non-crystalline In–Ga–Zn oxide with [In]:[Ga]:[Zn] = 5:1:6, O atom (bonded to 2 In and 2 Zn; 2.53 Å from the defect) at an O vacancy holding one H (charge -1; as H on metal; the missing O was bonded to 3 In and 1 Zn; nearest metals Zn at 1.7 Å, In at 1.9 Å, In at 2.7 Å, Zn at 3.1 Å and In at 3.2 Å) / DFT (r2SCAN) (remark: such values missed their lab check; a learned potential made the glass; metals trap two of the electrons, and in HSE06 such forms are almost never as stable as charge +1) / NQCC C_Q for ¹⁷O: 2.28 MHz / asymmetry ηQ of the quadrupole coupling tensor: 0.12
a-HfO₂ (6.7 OH/nm²), Hf atom (in C4H13HfN2O; bonded to 2 N and O, and to 2 O of the surface) of the adsorbed product of the step O-Hf(NMe2)3* + H2O → O-Hf(NMe2)2(OH)* + HNMe2 (earlier: Hf(NMe2)4 binds at O-H and loses NMe2 as HNMe2), at a coverage of 0.84/nm² / PBEsol ΔSCF on r2SCAN+rVV10 geometries (remark: its lab check passed, but had no case like this; one small patch, and a learned potential made the glass; its calibration, in a metal, may not carry over; the product may have lower forms; less sure for a transition metal in a compound) / BE(Hf 4f7/2) relative to E_vac of the surface prior to adsorption (single-line experimental calibration): 19.98 eV
adsorbate-free rutile-type TiO₂(110), ordered monolayer of C6H6O (R-OH → RO* + H*, R = phenyl, H* on a surface anion), coverage 5.23 molecules nm⁻², 2 per surface cell / rev-vdW-DF2 (remark: sensitive to the slab's thickness; not every molecule is bonded to the surface; protons moved, so the layer isn't quite the equation's product) / ⟨N_bonds⟩ (molecule–surface): 0.5 per molecule / molecule–substrate bond length d(O–Ti): 1.80 Å
bare Ru(0001), C atom (bonded to H, 2 C and Mo; C-C 1.39 to 1.42 Å, C-Mo 2.40 Å; one of 5 alike) of intact adsorbed Mo(C6H6)2, coverage 0.99 per nm² / r2SCAN ΔSCF on r2SCAN+rVV10 geometries (remark: not checked against measurements; partly dissociated, with a bond stretched by over 18%; at best metastable, as a reacted form is lower) / initial-state part of the C 1s shift (relative to C bonded to H, 2 C and Mo in gaseous Mo(C6H6)2, after adding the adsorbate-free surface's work function): 2.23 eV
4H-silicon carbide, Mo interstitial, 4H polytype, charge +3, spin 3/2, about C3v symmetry, nucleus: Si with 4 C at 1.76 to 2.06 Å and 1 Mo at 2.27 Å, 2.27 Å from the atom with the most spin, mean of 3 alike / r2SCAN on HSE06 geometries (remark: the ground state is unsure) / integrated spin magnetization in the atom's Voronoi volume: 0.055 electrons
the reaction Co(CH2CHCH2)(CO)3* + H* → Co(CO)3* + CH3CHCH2* on Co/Si-terminated CoSi(100) precovered with 15.4 H per nm², 1.56 nm² cell / harmonic transition-state theory on rev-vdW-DF2 (remark: this method missed its lab check on clean surfaces' barriers; an adsorbed state may be short-lived; the barrier may be too low, as DFT didn't follow the whole path; only an estimate, as no saddle converged; may be too fast, as any rise to the separated fragments isn't counted; further bonds break past the saddle) / log₁₀(k1/s⁻¹), forward step, per site with θ = 1 for each adsorbed reactant, T = 200 °C: 5.5 / log₁₀(k1/s⁻¹), forward step, per site with θ = 1 for each adsorbed reactant, T = 300 °C: 7.2 / log₁₀(k1/s⁻¹), forward step, per site with θ = 1 for each adsorbed reactant, T = 400 °C: 8.5
vapor-phase conversion of RhCl(PF₃) into RhH(SiCl₃)Cl(PF₃) via SiHCl₃ oxidative addition / ωB97X-D3(BJ) / ΔSr(T = 298 K, P = 1 bar): -178.2 J/(mol K) / vibrational zero-point term in ΔrH: 3.4 kJ mol⁻¹
amorphous In-Ga oxide (In:Ga = 1:5), 60 Ga atoms, defect-free, quenched sample 5 / HSE06 on r2SCAN geometries (remark: such values missed their lab check; a learned potential made the glass) / mean absolute ⁷¹Ga quadrupolar coupling constant C_Q over all sites: 18.1 MHz / average absolute ⁷¹Ga NQCC (C_Q) across the 34 sites bonded to 4 O atoms: 17.8 MHz / average absolute ⁷¹Ga NQCC (C_Q) across the 25 sites bonded to 5 O atoms: 17.7 MHz
non-crystalline In–Ga–Zn oxide with [In]:[Ga]:[Zn] = 2:3:1, O atom (of a hydroxyl; neighbours In at 2.19 Å (which has 6 O), In at 2.20 Å (6 O), In at 2.32 Å (5 O); H at 1.005 Å; 1.01 Å from the defect) at interstitial H (charge +1; as a hydroxyl; nearest metals Ga at 2.6 Å, Zn at 2.6 Å, In at 2.7 Å, In at 2.7 Å and In at 2.7 Å) / DFT (r2SCAN) (remark: not checked against measurements; a learned potential made the glass; the structure isn't a minimum in HSE06; includes a lasting rearrangement of the glass; without the cell's charged background, about 0.2 eV higher per unit of positive charge; with the core hole its sign may differ) / O 1s binding energy shift in the initial-state approximation, relative to the O mean in the pristine film: 0.43 eV / initial-state O 1s core-level shift (CLS) from the same atom's binding energy in the pristine structure: 0.27 eV
reaction of the HF₂⁻ anion with SiF₃–OSi(OH)₃ (model compound for SiO₂) that cleaves the Si–O linkage in water, no extra explicit H2O, [etchant] = 1 M, associative mechanism / DLPNO-CCSD(T)/CBS//B3LYP-D4 plus ωB97M-V/SMD solvation (remark: this method missed its lab check; with so few waters the separated reactants lie too high, so the etchant seems too reactive) / relative free energy of the product complex (PC) at 25 °C, with the sum of the isolated reactants set to zero: -55.1 kJ mol⁻¹
non-crystalline In–Ga–Zn oxide with [In]:[Ga]:[Zn] = 1:1:2, O atom (bonded to 1 In, 1 Ga and 1 Zn; to 2 In, 1 Ga and 1 Zn without the defect; 2.63 Å from the defect) at an O vacancy with one H 3.1 Å away (charge -1; as H on metal; the missing O was bonded to 1 In, 1 Ga and 2 Zn; the metals nearest to the vacant site are In at 1.7 Å, In at 2.1 Å, Zn at 2.2 Å, Ga at 2.7 Å and Zn at 3.2 Å) / HSE06 on r2SCAN geometries (remark: such values missed their lab check; a learned potential made the glass; metals trap two of the electrons, and in HSE06 such forms are almost never as stable as charge +1; includes a lasting rearrangement of the glass; the sign means little, as η is near 1) / NQCC C_Q for ¹⁷O: 3.69 MHz
gaseous SiH(OMe)2, name: hydridodimethoxosilicon / binary-encounter-Bethe (BEB) theory on Hartree-Fock orbitals with an ωB97M-V threshold (remark: this method missed its lab check) / maximum total electron-impact ionization cross section: 11.6 Å²
tantalum nitride in P-62m, No. 189, ε phase, shear on (01-10) toward [0001] with the other five stress components relaxed / DFT (r2SCAN) (remark: past the first instability in r2SCAN) / τ_true(γ = 21%): 31.0 GPa / τ_true(γ = 24.5%): 32.0 GPa / τ_true(γ = 28%): 31.6 GPa / τ_true(γ = 31.5%): 29.0 GPa
GaN (wurtzite), Be content 4.17% and Zr content 4.17% of cation sites, cell and ions relaxed to zero stress, single Ga₄₄Be₂Zr₂N₄₈ SQS cell / DFT (r2SCAN) (remark: not checked against measurements) / longitudinal acoustic velocity along c (open circuit): 7.96 km/s
adsorbate-free Al (111) facet, C atom (bonded to 3 H and Si; one of 2 alike) of intact adsorbed SiMe2(NMe2)2, at a coverage of 0.91/nm² / r2SCAN ΔSCF on r2SCAN+rVV10 geometries (remark: not checked against measurements) / initial-state part of the C 1s shift (relative to C bonded to 3 H and Si in gaseous SiMe2(NMe2)2, after adding the adsorbate-free surface's work function): 1.35 eV
(0001) surface of β-Si₃N₄ with 6.0 NH₂ nm⁻² and 6.0 NH nm⁻², etch step (*N)SiF3 + HF(g) + HF(g) → *NH + HF(g) + SiF4(g) (HF breaking the last Si-N back bond, with a second HF as the proton's relay; once the site has reacted with 2 HF; the site also has a dative bond), A = 1.50 nm² per surface cell / rev-vdW-DF2//r2SCAN+rVV10 (remark: r2SCAN+rVV10 missed its lab check on barriers; a higher saddle may lie on the way; a lower path may exist; the reference surface relaxed to a lower form; the saddle covers only a later part of the step; the saddle covers only part of the step) / Ea,rev (from the adsorbed products): 2.34 eV
polar orthorhombic (Pca21) HfO₂ with Si on 6.25% of the cation sites and Ti on 6.25% of the cation sites, cell and ions relaxed to zero stress, single Hf₂₈Si₂Ti₂O₆₄ SQS cell / r2SCAN+rVV10 (remark: the polar phase is strongly distorted) / effective coordination number (ECN) of Si: 4.9 / mean bond length at Si sites: 1.762 Å / effective coordination number (ECN) of Hf: 6.3 / mean bond length at Hf sites: 2.108 Å / effective coordination number (ECN) of Ti: 5.4 / mean bond length at Ti sites: 1.951 Å
amorphous In-Zn oxide (In:Zn = 1:3), O atom (bonded to 2 In and 2 Zn; 3.93 Å from the defect) at an O vacancy holding one H (charge -1; as H on metal; the missing O was bonded to 3 In and 1 Zn; nearest metals In at 1.6 Å, In at 2.0 Å, Zn at 2.3 Å, In at 2.7 Å and In at 3.6 Å) / HSE06 on r2SCAN geometries (remark: such values missed their lab check; a learned potential made the glass; it may ionize in a larger cell; metals trap two of the electrons, and in HSE06 such forms are almost never as stable as charge +1) / NQCC C_Q for ¹⁷O: 3.00 MHz
the reaction Al(EtCp)(CH3)* → Al(EtCp)* + CH3* on Al-terminated Ni2Al3(10-11) / optB88-vdW//rev-vdW-DF2 (remark: this method puts whole depositions too far uphill; an adsorbate's ring lies on the surface, and has nearly left its metal) / reaction energy for separately adsorbed reactants and products: -0.37 eV
niobium disilicide in P6₂22, No. 180, C40 phase, under uniaxial tensile stress along [10-10] / DFT (r2SCAN) / [-12-10] lateral strain at a longitudinal tensile strain of 15%: -2.1 % / [-12-10] lateral strain at a longitudinal tensile strain of 17.5%: -2.2 % / [-12-10] lateral strain at a longitudinal tensile strain of 20%: -1.4 %
amorphous GaZnO_x (Ga/Zn = 5/1), Ga atom (bonded to 5 O; to 4 O without the defect; 2.71 Å from the defect) at interstitial H (charge -1; as a hydroxyl; nearest metals Zn at 2.3 Å, Ga at 2.3 Å, Ga at 2.4 Å, Ga at 2.7 Å and Ga at 3.0 Å) / DFT (r2SCAN) (remark: not checked against measurements; a learned potential made the glass; metals trap two of the electrons; includes a lasting rearrangement of the glass; without the cell's charged background, about 0.2 eV higher per unit of positive charge; with the core hole its sign may differ) / Ga 1s binding energy shift in the initial-state approximation, relative to the Ga mean in the pristine film: 0.03 eV / initial-state Ga 1s core-level shift (CLS) from the same atom's binding energy in the pristine structure: -0.24 eV
amorphous InZnO_x (In/Zn = 5/1), In atom (bonded to 5 O and 1 H; to 6 O without the defect; 1.96 Å from the defect) at an O vacancy holding one H (charge -1; as H on metal; the missing O was bonded to 3 In; nearest metals In at 1.9 Å, In at 2.0 Å, In at 3.4 Å, In at 3.5 Å and Zn at 3.5 Å) / DFT (r2SCAN) (remark: not checked against measurements; a learned potential made the glass; it may ionize in a larger cell; metals trap two of the electrons, and in HSE06 such forms are almost never as stable as charge +1; without the cell's charged background, about 0.2 eV higher per unit of positive charge; with the core hole its sign may differ) / In 1s binding energy shift in the initial-state approximation, relative to the In mean in the pristine film: -0.23 eV / initial-state In 1s core-level shift (CLS) from the same atom's binding energy in the pristine structure: 0.42 eV
gas-phase conversion of SiH₂FI to SiH₂F₂ via protonolysis by HF with release of HI / ωB97X-D3(BJ) / ΔSr(T = 298 K, P = 1 bar): -5.2 J/(mol K) / vibrational zero-point term in ΔrH: -4.9 kJ mol⁻¹
B_i in the interfacial region of Si₄O₅N₂ on Si(001), 0.5 Å into the amorphous Si4O5N2 from interface 2, bonded to 1 O + 2 Si at charge +1, bonded to 1 N + 1 O + 1 Si at charge -1 / TASK (remark: one site in one model; one charge is only metastable; its depth differs with its charge; the same calculation in HSE06 missed its lab check) / ε(+1/0) − E_VBM, Si: 1.10 eV
a-Al₂O₃ (7.2 OH/nm²), C atom (bonded to 3 H and C; one of 4 alike) of intact adsorbed SiH2(NEt2)2, at a coverage of 0.45/nm² / r2SCAN on r2SCAN+rVV10 geometries (remark: one small patch, and a learned potential made the glass; the surface is metastable, as it has a lower form) / Bader effective charge of carbon in the ground state: -0.01 e / Bader charge on core-ionised C, counting the hole's positive charge: -1.12 e / Bader electrons gained by the adsorbate upon core-hole creation (overestimates the charge transfer): 0.06 / max–min spread in initial-state C 1s chemical shifts among like atoms: 0.30 eV
gas-phase dissociative electron attachment e⁻ + LaCp2Br → LaCpBr + Cp⁻ / ωB97M-V//ωB97X-D3(BJ) (remark: not checked against measurements) / reaction threshold energy from thermochemistry at 0 K: 2.74 eV
zincblende GeSi, Sn at the Si position, ordered cell, neutral defect / HSE06 (partly with r2SCAN force constants) + T-matrix (remark: not checked against measurements; the real, disordered material conducts heat much less well) / lowest-lying phonon scattering resonance frequency, phase-shift derived, sharp or broad: 2.3 THz
Pt₂Al₃ in P-3m1, No. 164, off-center substitutional N at the Pt site / RPBE (remark: not checked against measurements; a lower pair with a displaced host atom isn't counted) / E_f − E_f,min for N sites, Pt-rich limit bounded by zero native defect formation energy: 0.55 eV
F-43m InP host with tin incorporated at 3.12% of the phosphorus lattice positions (6.1×10²⁰ cm⁻³), periodic doping, neutral charge state, lattice vectors held at pristine r2SCAN+rVV10 values, SOC off / DFT (r2SCAN) (remark: not checked against measurements; its carriers are neither clearly free nor bound) / spin magnetic moment per dopant atom: 0.16 Bohr magnetons / on-site magnetic moment of tin: 0.03 Bohr magnetons / magnetic moment on the atoms neighboring Sn: 0.02 Bohr magnetons
RhCl₃···GeH₃ pre-reaction complex for gas-phase abstraction leading to RhCl₂ + GeH₃Cl, multiplicity: doublet / ωB97M-V//ωB97X-D3(BJ) (remark: not checked against measurements; a ground state's spin is unsure) / 298 K enthalpy referenced to the isolated reactants: -236.3 kJ mol⁻¹
aqueous cleavage of the Ge-Si bond of GeH2-Si on an edge of a ten-atom cage cut from silicon and capped with H, as on a (100) face, with Si elsewhere (a cluster model of SiGe) by F⁻, direct reaction in 1 M etchant without forming an adduct, 3 extra explicit solvent waters / ωB97M-V/SMD//B3LYP-D4 (remark: this method missed its lab check) / G(reactant complex) − G(separated reactants) at 25 °C: 31.6 kJ mol⁻¹ / Gibbs energy of the first transition state relative to the separated reactants (Ge-F forms, Ge-O forms and Ge-Si breaks, 25 °C): 148.6 kJ/mol / Gibbs free energy of the intermediate (bond cleaved, new group on the central atom) relative to the separated reactants at 25 °C: 145.0 kJ mol⁻¹ / free-energy change from the separated reactants to the second transition state (Ge–F bond scission accompanied by hydrogen transfer) at 25 °C: 156.7 kJ mol⁻¹ / relative free energy of the product complex (PC) at 25 °C, with the sum of the isolated reactants set to zero: 68.3 kJ mol⁻¹
reaction Pt(CH3)2(cod)(g) + 1/2 CH3OH(g) → Pt(s) + 5 C2H2(g) + 1/2 CO(g) + 5 H2(g), cod: 1,5-cyclooctadiene / r2SCAN+rVV10//rev-vdW-DF2 (remark: this method missed its lab check, putting depositions too far uphill) / reaction energy without zero-point or thermal corrections: 14.41 eV / ΔG_rxn (200 °C, each gas at 1 bar): 6.58 eV / ΔG_rxn (300 °C, each gas at 1 bar): 5.25 eV / ΔG_rxn (400 °C, each gas at 1 bar): 3.91 eV